Ta2N [P-31m], Br hopping between interstitial positions, at the energy maximum along the 3D migration pathway, 5 Ta and 3 N around Br, host Ta pushed off regular sites; r2SCAN; nearest Br–Ta separation 2.35 Å; nearest Br–N separation 2.39 Å; d(Br–V_Ta) with the vacancy at the nearest ideal Ta site 1.73 Å; Br hop length 3.63 Å